DFT results

crystal, case, theory, remark, result
Si(100)(2×1) saturated with one NH₂/H pair per dimer (all NH₂ on one side of the row), "reaction N-H* + Hf(MeCp)2Me(OMe) → N-Hf(MeCp)2(OMe)* + CH4 (Hf(MeCp)2Me(OMe) = methoxo(methyl)bis(methylcyclopentadienyl)hafnium), at a gas pressure of 10 Pa, in a 1.18 nm² simulation cell", transition-state theory on r2SCAN+rVV10, this method missed its lab check on sticking probabilities, "log k_b (base 10, backward reaction, s⁻¹) at 250 °C -7.7; log10 of the reactive sticking coefficient at 250 °C -10.8"
alpha-cristobalite SiO₂(101) with a surface Cl concentration of 4.9 atoms nm⁻², "reaction Cl* + RuO4 → RuO4Cl* (bound by one of its O in the place of that Cl), cell footprint 1.63 nm²", HSE06-D3(BJ)//r2SCAN+rVV10, not checked against measurements, energy of the adsorbed products relative to the separated reactants 0.30 eV
amorphous Al₂O₃ with 7.2 OH/nm², "reaction O-[C4H12NSi]* + MoO2(acac)2 → O-MoO(acac)2(O[C4H12NSi])* (MoO2(acac)2 = bis(acetylacetonato)dioxomolybdenum) at a full inhibitor layer of bis(dimethylamino)dimethylsilane (bound by SiMe2(NMe2)2 + H* → SiC4H12N* + C2H7N; 1.8 per nm²), cell footprint 1.11 nm²", rev-vdW-DF2//r2SCAN+rVV10, not checked against measurements; one patch of a glass that a learned potential made; the slab has a lower form, apparent activation energy relative to the separated reactants 1.91 eV; energy of the adsorbed products relative to the separated reactants -0.32 eV
amorphous RuO₂ film on Ru(0001) bearing 3.8 OH/nm² (model of the native oxide on Ru), "H2 adsorbed on a full inhibitor layer of acetylacetone (enol) (bound by Hacac + OH* → C5H7O2* + H2O; 2.5 per nm²), cell footprint 1.57 nm²", r2SCAN+rVV10, one patch of a glass that a learned potential made, dipole moment change per cell upon adsorption (positive end outward = positive) -0.01 e Å; work function change ΔΦ on adsorption 0.02 eV; ZPVE contribution to the adsorption energy 0.06 eV; harmonic ΔS of adsorption at 250 °C and 1 bar -75 J/(mol K)
clean Cu(111), "tetrakis(dimethylamido)hafnium adsorbed on a full inhibitor layer of butyltrihydroxysilane (bound by Si(nBu)(OH)3 → SiC4H11O3* + ½ H2; 5.4 per nm²), less one molecule per cell,, cell footprint 1.48 nm²", optB88-vdW//r2SCAN+rVV10, not checked against measurements; the reference layer relaxed to a lower form, "energy of molecular adsorption, with negative values meaning bound -0.80 eV"
clean Ru(0001), "dimethylbis(methylcyclopentadienyl)hafnium adsorbed on a full inhibitor layer of butanethiol (bound by BuSH → C4H9S* + ½ H2; 5.7 per nm²), less one molecule per cell,, at a gas pressure of 10 Pa, in a 1.57 nm² simulation cell", transition-state theory on optB88-vdW//r2SCAN+rVV10, not checked against measurements; with estimated vibrations, "log10(θ) at adsorption-desorption equilibrium for the intact molecule, 250 °C, reactions ignored -6.3"
(-111) facet of monoclinic HfO₂ bearing 2.3 terminal and 2.3 bridging hydroxyl (OH) groups per square nanometer, "inhibitor layer of butanethiol (bound by BuSH + OH* → C4H9S* + H2O), 1.31 nm² surface unit cell, packing density 0.8 molecules/nm²", r2SCAN+rVV10, -, mean S–Hf bond distance between adsorbate and surface 2.72 angstrom; mean Bader charge of the largest adsorbed fragment of a molecule -0.62 e; dipole moment change per cell with respect to the uninhibited surface (positive end outward = positive) 0.15 e Å
"θ-TaN(0001), with a full layer of NH in the places of the next N", "MoF6 adsorbed, 0.89 nm² cell", r2SCAN+rVV10, includes a rearrangement of the surface, "shortest adsorbate–surface F–Ta distance (F of the adsorbate, Ta of the surface) 2.14 angstrom; shortest adsorbate–surface F–H distance (F of the adsorbate, H of the surface) 2.02 angstrom; relative lengthening of the molecule's most elongated Mo-F bond upon adsorption 16 %; net charge of the adsorbed molecule by Bader charge analysis -1.66 e"
clean Mo(110), "reaction C6H17N2Si* → CH2* + C5H15N2Si* at a full inhibitor layer of bis(dimethylamino)dimethylsilane (bound by SiMe2(NMe2)2 → SiC6H17N2* + ½ H2; 2.0 per nm²), cell footprint 1.54 nm²", rev-vdW-DF2//r2SCAN+rVV10, r2SCAN+rVV10 missed its lab check on layers' densities and losses, energy barrier 0.20 eV
"amorphous TiO2 with 4.1 OH per nm², carrying the product of O-H* + Ru(chd)(CO)3 → O-Ru(CO)3(chd·H)*", "reaction Ru(CO)3(chd·H)* + H2 → RuH(CO)3(chd·H)* + H* (with that H on an atom that held the fragment), at a gas pressure of 10 Pa, in a 1.46 nm² simulation cell", transition-state theory on r2SCAN+rVV10, not checked against measurements; one patch of a glass that a learned potential made; the saddle may be that of another motion; with estimated vibrations, "log₁₀ of the Arrhenius prefactor for the surface reaction starting from the adsorbed state, in s⁻¹, at 250 °C 12.2; log10 of the rate constant from the adsorbed state in s⁻¹ at 250 °C -0.5"
TiN(100) (clean surface), "reaction Mo(CO)6 → Mo(CO)5* + CO* at a full inhibitor layer of butanoic acid (bound by nPrCOOH → C4H7O2* + ½ H2; 5.6 per nm²), less one molecule per cell,, at a gas pressure of 10 Pa, in a 1.78 nm² simulation cell", transition-state theory on rev-vdW-DF2//r2SCAN+rVV10, "not checked against measurements; a product has no bond to the surface, and might desorb; from a constrained structure, not a true saddle; the product can fall back, so it assumes a further step that takes 1 s; with estimated vibrations", "log10 of the net turnover frequency in s⁻¹ at 150 °C, neglecting competing reactions -26.9; log10 of the net turnover frequency in s⁻¹ at 250 °C, neglecting competing reactions -24.8; log10 of the net turnover frequency in s⁻¹ at 350 °C, neglecting competing reactions -23.4"
amorphous Si₃N₄ with surface densities of 4.3 NH₂ and 4.3 NH per nm², "tetrakis(dimethylamido)hafnium adsorbed on a full inhibitor layer of (3-aminopropyl)triethoxysilane (bound by APTES → SiC9H22NO3* + H*; 1.7 per nm²), less one molecule per cell,, at a gas pressure of 10 Pa, in a 1.16 nm² simulation cell", transition-state theory on HSE06-D3(BJ)//r2SCAN+rVV10, not checked against measurements; one patch of a glass that a learned potential made; the slab has a lower form; with estimated vibrations, "log10(θ) at adsorption-desorption equilibrium for the intact molecule, 250 °C, reactions ignored -11.8"
amorphous WO₃ with 4.1 OH/nm² (model of the native oxide on W), "reaction O-H* + Ru(EtCp)(dmpd) → O-Ru(EtCp)* + Hdmpd (Ru(EtCp)(dmpd) = (2,4-dimethylpentadienyl)(ethylcyclopentadienyl)ruthenium), at a gas pressure of 10 Pa, in a 1.46 nm² simulation cell", transition-state theory on r2SCAN+rVV10, this method missed its lab check on sticking probabilities; a lower path may exist; one patch of a glass that a learned potential made; the saddle may be that of another motion, "Arrhenius E_a of the reaction from the adsorbed state at 250 °C 0.23 eV; log₁₀ of the Arrhenius prefactor for the surface reaction starting from the adsorbed state, in s⁻¹, at 250 °C 12.9; log10 of the rate constant from the adsorbed state in s⁻¹ at 250 °C 10.7; log k_b (base 10, backward reaction, s⁻¹) at 250 °C 10.2; log10 of the reactive sticking coefficient at 250 °C -0.9"
"bare WC(0001), ending in W", "MoO2Cl2 adsorbed on a full inhibitor layer of (dimethylamino)trimethylsilane (bound by SiMe3(NMe2) → SiC4H12N* + CH3*; 1.1 per nm²), 0.88 nm² cell", rev-vdW-DF2//r2SCAN+rVV10, not checked against measurements, "energy of molecular adsorption, with negative values meaning bound -3.52 eV"
clean W(110), "reaction WF6 → WF5* + F* at a full inhibitor layer of butanethiol (bound by BuSH → C4H9S* + ½ H2; 6.1 per nm²), at a gas pressure of 10 Pa, in a 1.48 nm² simulation cell", transition-state theory on optB88-vdW//r2SCAN+rVV10, "not checked against measurements; from a constrained structure, not a true saddle; its electronic state is in doubt; the inhibitors move aside, over an unknown barrier; the top may be a constrained point on the way into the layer; with estimated vibrations", log10 of the reactive sticking coefficient at 400 °C -21.7
"bare (010) surface plane of NiSi (Pnma indexing, shortest cell edge along b)", "bis(ethylcyclopentadienyl)ruthenium adsorbed on a full inhibitor layer of butanethiol (bound by BuSH → C4H9S* + H*; 4.4 per nm²), cell footprint 1.13 nm²", r2SCAN+rVV10, the slab has a lower form, nearest molecule-to-inhibitor H-H distance 2.16 angstrom; height of the precursor Ru atom above the topmost heavy atom of the undisturbed layer 1.4 angstrom; net charge of the adsorbed molecule by Bader charge analysis 0.01 e